First-principles data

- F-terminated Si(100)-(2×1), one F per dimer atom, etch step (*Si)GeF3 + *Si-F → *Si + *Si + GeF4(g) (GeF4 leaving, with a neighbour's F; once the site has reacted with 2 F2; Ge in place of the reacting Si atom), 1.18 nm² cell: RPBE//r2SCAN+rVV10 (remark: r2SCAN+rVV10 missed its lab check on barriers) activation energy E$_a$ 1.94 eV, barrier for the reverse step, starting from the adsorbed products 0.68 eV, effective activation energy E$_a$,eff (largest uphill climb from any state to a later one, desorption included) 1.94 eV
- methylated amorphous SiO2 (a model of SiOCH), with 2.8 Si-CH3 and 1.4 OH per nm², reaction O-H* + Ru(dmbd)(CO)3 → O-Ru(CO)3(dmbd·H)* (Ru(dmbd)(CO)3 = tricarbonyl(2,3-dimethylbutadiene)ruthenium), 1.45 nm² cell: r2SCAN+rVV10 (remark: this method missed its lab check on barriers; a lower path may exist; one patch of a glass that a learned potential made; the slab may have a lower form) activation barrier relative to the adsorbed state 1.22 eV, TS energy relative to separated reactants 0.53 eV